Computed values

Experiment gives Ni1 S2 (vaesite, Pa-3) a density of 4.435 g/cm³ (298 K, X-ray cell volume). When orthorhombic Ni1 S2 (space group Pnnm) is calculated with DFT-r2SCAN, the ρ is 4.555 g/cc, the ⟨d_NN⟩ is 2.159 angstrom, the unit-cell edge length a is 4.579 angstrom, the cell length b is 5.576 angstrom, the c-axis length is 3.507 angstrom and the average S-site bond length (4 nearest neighbors) is 2.281 angstrom.
When AgIrCuAl3 (space group P2/m) is calculated with DFT-PBEsol, the ρ is 7.340 g/cc, the ⟨d_NN⟩ is 2.525 angstrom, the unit-cell edge length a is 5.065 angstrom, the cell length b is 4.203 angstrom, the c-axis length is 5.317 angstrom and the conventional unit-cell parameter β is 117.3 °.